Simulation summary

Task: estimate the LDA result for TaNiAl2 [P4/mmm].
Answer: density of states within about 0.2 eV of the Fermi level 0.451 states/eV per atom and mean Fermi velocity 4.375 10⁵ m/s

Task: estimate the LDA result for PdSeS [P3m1, No. 156].
Answer: density of states within about 0.2 eV of the Fermi level 0.378 states/eV per atom and mean Fermi velocity 4.802 10⁵ m/s

Task: estimate the HSE06 result for Pt4Cu3 [I4/mmm, No. 139].
Answer: density of states within about 0.2 eV of the Fermi level 0.501 states/eV per atom

Task: estimate the LDA result for a film, in (110) orientation, of SnAu (about 15 Å thick, with Bi for the outermost Sn).
Answer: density of states within about 0.2 eV of the Fermi level 0.402 states/eV per atom

Q: What does HSE06 give for the (100) surface plane of ScRhPtSn [I-4m2, No. 119] (4.2 Å film)?
A: The density of states within about 0.2 eV of the Fermi level is 0.341 states/eV per atom.

Task: estimate the HISS result for the (100) surface plane of Mg4Ag3 [I4/mmm, No. 139] (8.3 Å film).
Answer: density of states within about 0.2 eV of the Fermi level 0.297 states/eV per atom

Task: estimate the r2SCAN+SOC result for the (010) surface plane of Au3Sb2 [Pbam, No. 55] (16.8 Å film) (remark: doubtful).
Answer: density of states within about 0.2 eV of the Fermi level 0.385 states/eV per atom

Task: estimate the PBEsol result for a film, in (10-10) orientation, of MgScCu2 (about 11 Å thick (on the ordered crystal's own axes), with Ag for the outermost Cu).
Answer: density of states within about 0.2 eV of the Fermi level 0.757 states/eV per atom

Q: What does PBEsol give for SrCuBi [P-6m2, No. 187]?
A: The density of states within about 0.2 eV of the Fermi level is 0.281 states/eV per atom, the mean Fermi velocity is 3.883 10⁵ m/s, the shear modulus (Hill average) is 27.59 GPa, the Young's modulus (Hill average) is 69.34 GPa, the elastic constant C11 is 107.5 GPa and the elastic constant C12 is 46.21 GPa.

Q: What does PBEsol give for the (110) surface plane of La4PdAg3 [P4/mmm, No. 123] (5.3 Å film)?
A: The density of states within about 0.2 eV of the Fermi level is 1.354 states/eV per atom.

Task: estimate the MS0 result for the (110) surface plane of TaNbMoMn [P4mm, No. 99] (6.6 Å film) (remark: doubtful: the cells may be in different spin or electronic states, so their differences needn't come from the stated change).
Answer: density of states within about 0.2 eV of the Fermi level 0.825 states/eV per atom

Task: estimate the r²SCAN result for the (100) surface plane of W5Mo [C2/m, No. 12] (4.7 Å film).
Answer: density of states within about 0.2 eV of the Fermi level 1.466 states/eV per atom

Task: estimate the r2SCAN+rVV10 result for CoNbGe2 [P4/nmm, No. 129].
Answer: density of states within about 0.2 eV of the Fermi level 0.479 states/eV per atom

Task: estimate the PBEsol result for Ta2NbP [Cmcm, No. 63].
Answer: density of states within about 0.2 eV of the Fermi level 0.484 states/eV per atom, shear modulus (Hill average) 97.76 GPa, Young's modulus (Hill average) 256.2 GPa, Poisson's ratio (Hill average) 0.311, longitudinal speed of sound in a polycrystal 5.332 km/s and transverse speed of sound in a polycrystal 2.794 km/s

Task: estimate the HSE06 result for the (001) surface plane of Co8Cu [I4/mmm, No. 139] (5.2 Å film) (remark: doubtful: the cells may be in different spin or electronic states, so their differences needn't come from the stated change).
Answer: density of states within about 0.2 eV of the Fermi level 0.177 states/eV per atom, spin polarisation near the Fermi level 56.26 % and largest spin moment on one atom 2.245 μB

Q: What does HSE06 give for the (110) surface plane of NbMo8 [I4/mmm, No. 139] (20.0 Å film)?
A: The density of states within about 0.2 eV of the Fermi level is 0.529 states/eV per atom.

Q: What does r²SCAN give for PrTiGe [P4/nmm, No. 129] (remark: doubtful: the cell isn't fully relaxed)?
A: The density of states within about 0.2 eV of the Fermi level is 1.329 states/eV per atom, the spin polarisation near the Fermi level is 41.87 % and the largest spin moment on one atom is 2.279 μB.

Q: What does HSE06 give for the (010) surface plane of Sc5MoN6 [C2/m, No. 12] (4.7 Å film)?
A: The density of states within about 0.2 eV of the Fermi level is 0.352 states/eV per atom.

Task: estimate the PBEsol result for the (100) surface plane of CaRh2Al2 [P4/nmm, No. 129] (4.3 Å film).
Answer: density of states within about 0.2 eV of the Fermi level 0.605 states/eV per atom

Q: What does r²SCAN give for the (010) surface plane of Rh5Sn [C2/m, No. 12] (7.8 Å film)?
A: The density of states within about 0.2 eV of the Fermi level is 1.530 states/eV per atom.

Task: estimate the HISS+SOC result for the (010) surface plane of TiNb2Mo3 [Amm2, No. 38] (6.8 Å film).
Answer: density of states within about 0.2 eV of the Fermi level 0.881 states/eV per atom

Task: estimate the r²SCAN result for VRu2Zn [Fm-3m].
Answer: density of states within about 0.2 eV of the Fermi level 0.830 states/eV per atom and mean Fermi velocity 3.469 10⁵ m/s

Task: estimate the r2SCAN+D3(BJ) result for the (010) surface plane of Pt5PdGe2Si [Amm2, No. 38] (11.4 Å film).
Answer: density of states within about 0.2 eV of the Fermi level 0.326 states/eV per atom

Q: What does HSE03 give for the (101) surface plane of tetragonal triuranium silicide (7.3 Å film)?
A: The density of states within about 0.2 eV of the Fermi level is 1.476 states/eV per atom.

Task: estimate the r2SCAN+rVV10 result for Ti2TaSn [P4/mmm].
Answer: density of states within about 0.2 eV of the Fermi level 0.635 states/eV per atom and mean Fermi velocity 3.867 10⁵ m/s

Task: estimate the MS1 result for the (111) surface plane of MoZn3 [Pm-3m, No. 221] (8.8 Å film).
Answer: density of states within about 0.2 eV of the Fermi level 0.610 states/eV per atom

Q: What does HSE06 give for the (100) surface plane of YMnFeGe2 [I-4m2, No. 119] (5.8 Å film)?
A: The density of states within about 0.2 eV of the Fermi level is 0.346 states/eV per atom, the spin polarisation near the Fermi level is 43.56 % and the largest spin moment on one atom is 4.013 μB.

Task: estimate the v2-sregTM result for the (010) surface plane of ScZr5N6 [C2/m, No. 12] (14.5 Å film) (remark: doubtful).
Answer: density of states within about 0.2 eV of the Fermi level 0.366 states/eV per atom

Q: What does AM05 give for the (10-10) surface plane of Zr6SnBi2 [P-62m, No. 189] (13.3 Å film)?
A: The density of states within about 0.2 eV of the Fermi level is 0.940 states/eV per atom.

Q: What does PBEsol give for AuSn5P4 [I4/mmm, No. 139]?
A: The density of states within about 0.2 eV of the Fermi level is 0.392 states/eV per atom, the shear modulus (Hill average) is 35.35 GPa, the Young's modulus (Hill average) is 92.84 GPa, the elastic constant C11 is 128.9 GPa, the elastic constant C12 is 79.86 GPa and the elastic constant C13 is 38.05 GPa.

Q: What does r²SCAN give for the (010) surface plane of Au7Ag5 [C2/m, No. 12] (4.3 Å film)?
A: The density of states within about 0.2 eV of the Fermi level is 0.265 states/eV per atom.

Q: What does r²SCAN give for the (010) surface plane of Sc2Pt4AlGe [Amm2, No. 38] (5.3 Å film)?
A: The density of states within about 0.2 eV of the Fermi level is 0.507 states/eV per atom.